Na1 O12 P4 Y1 [C2/c] was studied in r2SCAN+rVV10, where its lowest zone-centre optical mode frequency equals -74 cm⁻¹ and its maximum zone-center phonon frequency with LO-TO splitting equals 1357 cm⁻¹.
Si1 Te1 Th1 [I4/mmm] was studied in r2SCAN meta-GGA, where its enthalpy of formation equals -1.01 eV atom⁻¹.
Fe11Ti5O24 [P1] was studied in r2SCAN+U, where its largest site-resolved magnetic moment equals 3.92 Bohr magnetons, its saturation magnetisation μ_0M_s equals 0.56 T and its magnetic energy difference ΔE = E_other − EFM (lowest-energy other order) equals -91 meV per magnetic atom.
Within Boltzmann equation in the hybrid HSE06, Al1 In1 S4 Zn1 [I-4] (temperature: 300) is found to have a mean phonon thermal conductivity at room temperature from Boltzmann transport with the HSE06 hybrid functional of 10.95 W/m-K, a LTC in the most thermally resistive direction at room temperature from the phonon Boltzmann equation at the HSE06 level of 10.42 W/m-K, a max-to-min anisotropy ratio of the phonon thermal conductivity at room temperature from HSE06 BTE calculations of 1.15, an average phonon linewidth as a percentage of frequency at room temperature from a BTE calculation at the HSE06 level of 1.30 % and an off-diagonal fraction κOD/κL at room temperature from phonon Boltzmann transport at the HSE06 level of 1.00 %.
Within G0W0@r2SCAN, with spin-orbit coupling where it matters, averaged at 300 K, over all directions, O5 Rb1 Ta1 Ti1 [Pnma] is found to have a ⟨mh*⟩ (G₀W₀) of 6.14 m0.
Bi2 La5 Si2 [Cmce] was studied in r2SCAN+rVV10, where its ρ equals 6.97 g/cc, its formation energy with respect to competing phases equals 16 meV/atom, its E_coh equals 4.96 eV atom⁻¹ and its DOS at EF equals 0.69 per eV per atom.
potassium beryllium phosphate [Pna2_1] was studied in r2SCAN meta-GGA, where its ρ equals 2.72 g/cc, its formation energy with respect to competing phases equals -85 meV/atom and its E_coh equals 5.47 eV atom⁻¹.
Ga1 Li1 [Fd-3m] was studied in r2SCAN meta-GGA, where its ρ equals 4.33 g/cc, its formation energy with respect to competing phases equals 11 meV/atom, its E_coh equals 2.57 eV atom⁻¹ and its DOS at EF equals 0.08 per eV per atom.